{"compound": "interstitial fluorine in amorphous gallium zinc oxide (Ga:Zn = 5:1)", "system": "site where it relaxes to a fluoride ion in charge state -1, F coordinated to two Ga atoms at 1.94 and 1.96 Å, EF at the CBM, relative to ½F₂", "method": "HISS", "remark": "a learned potential made the glass; not checked against measurements; one site in one model", "formation energy (charge -1) [eV]": -4.30}
{"compound": "interstitial H near the orthorhombic Hf₀.₅Zr₀.₅O₂(100)/amorphous Al₂O₃ interface", "system": "5.4 Å into the amorphous Al2O3 from interface 2, bonded to 1 O at charge +1, bonded to 2 Al at charge -1, Fermi level at the VBM of orthorhombic Hf0.5Zr0.5O2, against H2 molecules", "method": "hybrid DFT (HSE06)", "remark": "one site in one model; its depth differs with its charge; not checked against measurements", "formation energy (charge -1) [eV]": 4.92}